Calculated properties

Crystal	Symmetry	Case	Theory	Ionisation energy [eV]
delafossite copper indium oxide	R-3m, no. 166	(01-12) slab	r2SCAN+rVV10	4.93
zinc beryllium sulfide ZnBeS2	Pna21, no. 33	(010) slab	r2SCAN	6.56
thallium oxide TlO	R-3m, no. 166	(0001) slab	r2SCAN	4.99
lanthanum gallium tin oxide LaGaSnO5	Pbam, no. 55	(100) slab	r2SCAN	6.15
ScInB2O6	R-3, no. 148	(10-14) slab	r2SCAN	7.07
silver niobate	Pbcm, no. 57	(110) slab	r2SCAN	5.56
cristobalite-type boron phosphate	I-4, no. 82	(100) slab	r2SCAN	9.24
CdIn4Al2As4Se4	I-4m2	(110) surface	r2SCAN+rVV10	5.02
Ti2GeO6	Pbcn	(110) surface	r2SCAN	7.29
Fe2Se3S	Pmn21, no. 31	(120) slab, non-spin-polarized	r2SCAN+rVV10	4.95
Ga2ZnGeP4	I-42m, no. 121	(102) slab	r2SCAN	5.49
Be7SiN6	P42/nnm	(113) surface	r2SCAN	4.81